Calculated properties

Formula; Space group; Case; measured; Method; Result
Cs11KMg2Ge16; P21; -; -; the study of doping limits (r²SCAN, against HSE06's band edges); "p-type doping limit above the VBM 0.92 eV; n-type doping limit below the conduction band minimum 0.43 eV; lesser of the p-type doping limit above EV and the n-type doping limit below EC 0.43 eV"
Lu16O23; P1; -; -; HSE06; calculated Eg^dir 2.18 eV
wolframite-type iron(II) tungstate; -; -; formation enthalpy -1155 kJ/mol, or -1.9951 eV/atom (298 K); r2SCAN; formation energy from the elements -2.05 eV/atom
YAuS2; R-3m; (0001) surface; -; r2SCAN; γ_surf 0.53 J/m²